Simulation summary

| compound | space group | system | functional | remark | result |
|---|---|---|---|---|---|
| reaction Ru(chd)(CO)3* → Ru(CO)3* + chd* on Ru(0001) precovered with 7.5 H per nm² | - | 1.59 nm² cell, chd: 1,3-cyclohexadiene | r2SCAN+rVV10//rev-vdW-DF2 | the same calculation in rev-vdW-DF2 missed its lab check on clean surfaces' barriers; DFT didn't follow the whole path | activation barrier from the adsorbed reactant 1.88 eV; energy of the transition state relative to the gas-phase reactant -2.27 eV |
| amorphous SiO₂ with 4.1 OH/nm² | - | RuO4 adsorbed on a full inhibitor layer of butylphosphonic acid (bound by BuPO3H2 + OH* → PC4H10O3* + H2O; 3.4 per nm²), 1.45 nm² supercell, gas pressure 10 Pa | transition-state theory on r2SCAN+rVV10 | not checked against measurements; one patch of a glass that a learned potential made; the slab has a lower form; with estimated vibrations | log10 of the equilibrium fractional coverage by the intact molecule, ignoring reactions (250 °C) -6.4 |
| Cu₂O(100) slab with 5.6 bridge-bonded OH per nm² (native Cu oxide model) | - | reaction Ru(dmpd)2 → C14H21Ru* + H* (by C-H scission; Ru(dmpd)2 = bis(2,4-dimethylpentadienyl)ruthenium), 1.43 nm² supercell | optB88-vdW//r2SCAN+rVV10 | r2SCAN+rVV10 missed its lab check on barriers | activation barrier (from the adsorbed state) 1.52 eV; transition-state energy (relative to the separated reactants) 0.51 eV |
| clean Si(100)-p(2×2) with buckled dimers | - | N atom (in C3H8N; bonded to 2 C, and to Si of the surface) of the adsorbed product of the step Hf(NEtMe)4 → Hf(NEtMe)3* + NEtMe*, at a coverage of 0.85/nm² | r2SCAN ΔSCF on r2SCAN+rVV10 geometries | its lab check passed, but had no case like this; the product may have lower forms | core-level N 1s binding energy (from the vacuum level of the adsorbate-free surface, calibrated to one measured line) 403.02 eV |
| Ti₂AlC | #194 | H hopping between interstitial positions, over-barrier hopping only, along the fastest axis, (001) in-plane | r2SCAN + harmonic transition-state theory | not checked against measurements | log10 of the diffusivity in m²/s (100 °C) -11.1; log10 of the diffusivity in m²/s (400 °C) -8.9; log10 of the diffusivity in m²/s (800 °C) -8.0; activation energy of diffusion (Arrhenius slope at 400 °C) 0.35 eV; log10 of the diffusion prefactor D0 in m²/s (400 °C) -6.3 |
| pristine (110) facet of W | - | ordered monolayer of the thiol C4H10S (R-SH → RS* + ½ H2, R = butyl), surface density 4.04 molecules per nm², 2 in each cell | BEEF-vdW on rev-vdW-DF2 geometries | this kind of calculation missed its lab check; such changes were mostly too negative | change in work function on coating -2.06 eV |
| (101̄4)-oriented NiCl₂ surface | - | reaction Ni* + Cl* + H(Me2amd)(g) → Ni(Me2amd)* + HCl(g) (Me2amd = N,N'-dimethylacetamidinate) at a top Ni atom (originally bonded to 5 Cl), 1.44 nm² surface cell | HSE06-D3(BJ)//r2SCAN+rVV10 | not checked against measurements | reaction energy of the ligand's uptake 0.15 eV |
| amorphous InGaZnO4 | - | O atom (neighbours Ga at 1.84 Å (which has 4 O), In at 2.12 Å (5 O), In at 2.16 Å (5 O); 3.27 Å from the defect) at an O vacancy holding one H (charge -1; as H on metal; the missing O was bonded to 3 In and 1 Ga; nearest metals Ga at 1.5 Å, Zn at 1.9 Å, Ga at 2.2 Å, Zn at 3.2 Å and Ga at 3.3 Å) | HSE06 ΔSCF on r2SCAN geometries | not checked against measurements; a learned potential made the glass; metals trap two of the electrons, and in HSE06 such forms are almost never as stable as charge +1; without the cell's charged background, about 0.2 eV higher per unit of positive charge | core-level O 1s binding-energy shift (relative to its element's mean in the defect-free film) -0.06 eV |
| a-Si₃N₄ with 4.3 F/nm² and 4.3 NH/nm² | - | reaction N-H* + Hf(NMe2)4 → N-Hf(NMe2)3* + HNMe2 (Hf(NMe2)4 = tetrakis(dimethylamido)hafnium), 1.16 nm² supercell | HSE06-D3(BJ)//r2SCAN+rVV10 | not checked against measurements; its edge-sharing tetrahedra may be unusually reactive; one patch of a glass that a learned potential made; the slab has a lower form | reaction energy (from the separated reactants to the adsorbed products) -1.95 eV; reaction energy (from the separated reactants to the separated products) -1.11 eV; desorption energy of the gaseous product 0.85 eV |
| gas-phase reaction Si(CH3)2(N(CH3)2)2 + SiCl(OSiH3)3 → SiCl(CH3)2(N(CH3)2) + Si(OSiH3)3(N(CH3)2) | - | second reactant: a molecular model of a chloride; surface modeled: silica | PBE0-D3(BJ)//ωB97X-D3(BJ) | not checked against measurements; part of the path wasn't followed, so the barrier may be higher | activation enthalpy at 298 K (from separated reactants, singlet path) 85.3 kJ/mol |
| cyclo[CH(SiH₂)CHCHCHCH] on the Si termination of tetragonal MoSi₂(112) | - | - | rev-vdW-DF2 | the surface itself rearranges; some starts fell apart, so it may be short-lived | net Bader charge on the adsorbate -2.30 e; work function change on adsorption (one adsorbate per 1.24 nm²) -0.33 eV; highest harmonic wavenumber of the adsorbate 2969 cm-1 |
| rutile TiO₂ with 4 Ta_Ti + 1 V_Ti per 12 f.u. | - | lowest-energy configuration found, zero stress, space group Pm | r2SCAN+rVV10 | not checked against measurements; the rutile cell can't hold a distortion that may lower it | mean bond length of Ti 1.947 Å; shortest bond of Ti 1.813 Å; effective coordination number of Ti 5.6; largest displacement of Ti from its ideal site 0.16 Å; mean bond length of Ta 1.965 Å; shortest bond of Ta 1.843 Å |